Simulation summary

Crystal & Symmetry & Case & Method & Remark & Result \\
\hline
rock salt indium(III) nitride & Fm-3m, cubic & - & LDA (VWN) & - & D(E) averaged from about 0.2 eV below to about 0.2 eV above EF 0.030 states/eV per atom \\
CsCl-type rhodium aluminide & - & -0.75% biaxial strain in the (001) plane & r²SCAN & - & D(E) averaged from about 0.2 eV below to about 0.2 eV above EF 0.274 states/eV per atom; avg. Fermi velocity vF 5.685 10⁵ m/s; energy difference ΔE with respect to the unstrained lattice 1.791 meV atom⁻¹; average in-plane normal stress (+ tensile, − compressive) -2.770 GPa \\
tetragonal Ti4CuAl5 & P4/mmm, tetragonal & - & HSE06 & - & D(E) averaged from about 0.2 eV below to about 0.2 eV above EF 0.410 states/eV per atom \\
Ni3Te4 & R-3m & - & r²SCAN-L & - & D(E) averaged from about 0.2 eV below to about 0.2 eV above EF 0.732 states/eV per atom \\
tetragonal Hf2MoCd & P4/mmm, tetragonal & on the lattice of Hf2MoIn & PBEsol & - & D(E) averaged from about 0.2 eV below to about 0.2 eV above EF 0.757 states/eV per atom; avg. Fermi velocity vF 3.778 10⁵ m/s; G_VRH 47.89 GPa; Young's modulus (Voigt–Reuss–Hill average) 127.1 GPa; elastic constant C11 206.3 GPa; elastic constant C12 101.0 GPa \\
cubic Co7Ag & Fm-3m, cubic & on the lattice of Rh7Ag & r²SCAN & - & D(E) averaged from about 0.2 eV below to about 0.2 eV above EF 0.997 states/eV per atom; spin polarization near the Fermi level -69.88 %; maximum site-projected spin moment 2.093 Bohr magnetons \\
rhombohedral Ti5N4 & R-3m, rhombohedral & - & v2-sregTM & - & D(E) averaged from about 0.2 eV below to about 0.2 eV above EF 0.657 states/eV per atom \\
tetragonal Zr3Fe2Rh & P4/mmm, tetragonal & - & LDA & - & D(E) averaged from about 0.2 eV below to about 0.2 eV above EF 0.770 states/eV per atom; spin polarization near the Fermi level 25.24 %; maximum site-projected spin moment 0.409 Bohr magnetons; MAE per atom (> 0 for easy axis) -0.004 meV atom⁻¹; magnetocrystalline anisotropy energy per unit volume (positive values favor an easy axis) -0.043 MJ/m³; orbital magnetic moment of the most magnetic element 0.013 Bohr magnetons \\
PuNi5 & P6/mmm & - & r²SCAN & doubtful: the run may have ended in a false, metastable or unconverged electronic or spin state & D(E) averaged from about 0.2 eV below to about 0.2 eV above EF 1.147 states/eV per atom; spin polarization near the Fermi level 7.61 %; maximum site-projected spin moment 4.482 Bohr magnetons \\
monoclinic GeBiS & C2/m, monoclinic & on the lattice of GeSbS & SCAN+rVV10 & - & D(E) averaged from about 0.2 eV below to about 0.2 eV above EF 0.157 states/eV per atom \\
trigonal Pb2H3I & P-3m1, trigonal & - & r²SCAN & - & D(E) averaged from about 0.2 eV below to about 0.2 eV above EF 0.024 states/eV per atom \\
hexagonal Zr4O2SbS & P-6m2, hexagonal & +2.25% shear strain between [0001] and [1-100] & r²SCAN & - & D(E) averaged from about 0.2 eV below to about 0.2 eV above EF 0.485 states/eV per atom; energy difference ΔE with respect to the unstrained lattice 1.944 meV atom⁻¹; shear stress σs 1.712 GPa \\
tetragonal Ag2Cu3 & I4/mmm, tetragonal & - & PBEsol & - & D(E) averaged from about 0.2 eV below to about 0.2 eV above EF 0.291 states/eV per atom \\
Hf2IrRhMn2Ga2 & P-4m2 & - & PBEsol & - & D(E) averaged from about 0.2 eV below to about 0.2 eV above EF 1.166 states/eV per atom; spin polarization near the Fermi level -92.25 %; maximum site-projected spin moment 1.192 Bohr magnetons \\
orthorhombic TaV3Pt4 & Pmm2, orthorhombic & - & MS0 & - & D(E) averaged from about 0.2 eV below to about 0.2 eV above EF 0.688 states/eV per atom \\
tetragonal IrNi4 & I4/mmm, tetragonal & - & HSE06 & - & D(E) averaged from about 0.2 eV below to about 0.2 eV above EF 0.476 states/eV per atom; spin polarization near the Fermi level -33.48 %; maximum site-projected spin moment 1.004 Bohr magnetons \\
ZrMo2Se4Te2 & Cm & +3% biaxial strain in the (010) plane, other dimensions held & r²SCAN+rVV10 & - & D(E) averaged from about 0.2 eV below to about 0.2 eV above EF 0.452 states/eV per atom; energy difference ΔE with respect to the unstrained lattice 11.22 meV atom⁻¹; average in-plane normal stress (+ tensile, − compressive) 2.389 GPa \\
hexagonal Co3Ge & P6_3/mmc, hexagonal & - & vdW-DF-cx & - & D(E) averaged from about 0.2 eV below to about 0.2 eV above EF 1.613 states/eV per atom; spin polarization near the Fermi level -70.84 %; maximum site-projected spin moment 1.076 Bohr magnetons \\
orthorhombic CrIr2Co & Pmmn, orthorhombic & - & MS-PBEl & - & D(E) averaged from about 0.2 eV below to about 0.2 eV above EF 0.894 states/eV per atom \\
tetragonal MoZrCN & P4mm, tetragonal & - & OFR2 & - & D(E) averaged from about 0.2 eV below to about 0.2 eV above EF 0.571 states/eV per atom \\
Ir3PdCu2 & P4mm & - & PBEsol & - & D(E) averaged from about 0.2 eV below to about 0.2 eV above EF 1.025 states/eV per atom \\
Sc3AsSeS & Imm2 & -1.5% biaxial strain in the (001) plane, other dimensions held & HSE06 & - & D(E) averaged from about 0.2 eV below to about 0.2 eV above EF 0.343 states/eV per atom \\
cubic MnCo & Pm-3m, cubic & +1.5% uniaxial strain along [001] & PBEsol+SOC & - & D(E) averaged from about 0.2 eV below to about 0.2 eV above EF 0.902 states/eV per atom; maximum site-projected spin moment 2.740 Bohr magnetons; largest single-atom μ_orb (magnitude) 0.041 Bohr magnetons \\
monoclinic Nb2Mo5 & C2/m, monoclinic & - & PBEsol & - & D(E) averaged from about 0.2 eV below to about 0.2 eV above EF 0.541 states/eV per atom; G_VRH 108.3 GPa; Young's modulus (Voigt–Reuss–Hill average) 284.1 GPa; Poisson's ratio (Voigt–Reuss–Hill average) 0.312; polycrystalline longitudinal sound velocity 6.315 km s⁻¹; transverse elastic wave velocity in the polycrystal 3.301 km s⁻¹ \\
monoclinic Co2Pt5Ni3 & C2/m, monoclinic & -0.8% biaxial strain in the (001) plane & PBEsol & - & D(E) averaged from about 0.2 eV below to about 0.2 eV above EF 1.280 states/eV per atom; spin polarization near the Fermi level -54.37 %; maximum site-projected spin moment 1.895 Bohr magnetons; energy difference ΔE with respect to the unstrained lattice 2.193 meV atom⁻¹; average in-plane normal stress (+ tensile, − compressive) -3.298 GPa \\
monoclinic Pt2AgNiSi4 & Pm, monoclinic & +1.5% biaxial strain in the (001) plane & SCAN & - & D(E) averaged from about 0.2 eV below to about 0.2 eV above EF 0.319 states/eV per atom \\
orthorhombic LaY4 & Cmmm, orthorhombic & - & WC & - & D(E) averaged from about 0.2 eV below to about 0.2 eV above EF 1.734 states/eV per atom \\
Ti2Pd3NiGe3 & Amm2 & - & r²SCAN & - & D(E) averaged from about 0.2 eV below to about 0.2 eV above EF 0.858 states/eV per atom \\
cubic ZrCo2In & Fm-3m, cubic & - & PBEsol & - & D(E) averaged from about 0.2 eV below to about 0.2 eV above EF 0.452 states/eV per atom; avg. Fermi velocity vF 3.328 10⁵ m/s; spin polarization near the Fermi level 67.03 %; G_VRH 78.65 GPa; Young's modulus (Voigt–Reuss–Hill average) 204.0 GPa; elastic constant C11 252.8 GPa \\
NaIn2LaP2 & P-3m1 & - & r²SCAN & - & D(E) averaged from about 0.2 eV below to about 0.2 eV above EF 0.608 states/eV per atom \\
Ag2CuAl & P4/mmm & on the lattice of Ni2CuAl & HSE06 & - & D(E) averaged from about 0.2 eV below to about 0.2 eV above EF 0.192 states/eV per atom; avg. Fermi velocity vF 13.88 10⁵ m/s; G_VRH 76.33 GPa; Young's modulus (Voigt–Reuss–Hill average) 216.2 GPa; elastic constant C11 552.4 GPa; elastic constant C12 327.7 GPa \\
delta-tungsten mononitride & - & +6.75% shear strain between [0001] and [1-100] & rSCAN & - & D(E) averaged from about 0.2 eV below to about 0.2 eV above EF 0.519 states/eV per atom; avg. Fermi velocity vF 6.657 10⁵ m/s; energy difference ΔE with respect to the unstrained lattice 17.83 meV atom⁻¹; shear stress σs 8.091 GPa \\